orthorhombic DyAlO3: calculated and measured properties

Formation energy. In the lab it is -1794.6 kJ/mol, or -3.72 eV/atom (formation enthalpy, perovskite, 298 K). Calculations give -3.375 eV/atom with SevenNet-0 (machine-learned potential), -3.744 eV/atom with r2SCAN+rVV10, -3.479 eV/atom with HSE06, -3.692 eV/atom with SCAN, -3.503 eV/atom with PBE0, -3.735 eV/atom with r2SCAN0, -3.67 eV/atom with r2SCAN, -3.334 eV/atom with PBEsol and -3.304 eV/atom with PBE.

Density. In the lab it is 7.702 g/cm³ (perovskite, from unit-cell volume). Calculations give 7.8 g/cm³ with HSE06, 7.78 g/cm³ with r2SCAN, 7.92 g/cm³ with r2SCAN0, 7.83 g/cm³ with r2SCAN+rVV10, 7.56 g/cm³ with PBE, 7.772 g/cm³ with PBEsol, 7.84 g/cm³ with SCAN and 7.79 g/cm³ with PBE0.

Static dielectric constant. Experiment gives 17.6 (ceramic, at 10 GHz) and 18 (perovskite, ceramic, at microwave frequency). Calculations give 16.1 with r2SCAN+rVV10, 16.3 with PBE0, 15.4 with r2SCAN0 and 16.3 with r2SCAN.